Simulation summary

Within HSE06 hybrid DFT, Ta-site Pd in Ta$_{28.57}$O$_{71.43}$ glass (site average) (remark: this method missed its lab check; a learned potential made the glass) is found to have a -2 → -1 charge transition level above the valence band top, atoms fixed in the relaxed structure of charge state -2 of 0.71 eV, a vertical defect level below E$_{c}$, charge state -2 to -1 of 4.17 eV, a -2 → -3 charge transition level above the valence band top, atoms fixed in the relaxed structure of charge state -2 of 3.86 eV, a vertical defect level below E$_{c}$, charge state -2 to -3 of 1.02 eV, a -3 → -2 charge transition level above the valence band top, atoms fixed in the relaxed structure of charge state -3 of 1.23 eV and a vertical defect level below E$_{c}$, charge state -3 to -2 of 3.66 eV.